Computed values

Q: What does GGA-PBEsol give for Ge1 Sc4 Si3 in No. 25 (wavelength: 633, thickness: 10)?
A: The chroma in the L*a*b* color space is 3, the solar absorption efficiency of a flat surface is 50 %, the T_vis (daylight, 10 nm thick film) is 27 %, the energy width of the hyperbolic regime is 0.34 eV, the reflectivity difference ΔR between polarisations at λ = 633 nm is 5 points and the volume-normalized absorption cross-section of a small spherical particle in water, averaged over λ = 400–700 nm is 12.3 μm² per μm³.

Q: What does r²SCAN give for Cu1 I3 Na1 Rb1 in No. 63?
A: The high-frequency dielectric constant ε_∞ is 3.64.

Task: estimate the r²SCAN result for Ga8 Ni7 in No. 221.
Answer: net magnetic moment μ 0.00 μ_B/atom

Q: What does r²SCAN give for Br1 Cs2 Nb3 Sn5 in No. 187 (remark: the magnetic order is undecided)?
A: The net magnetic moment μ is 0.05 μ_B/atom.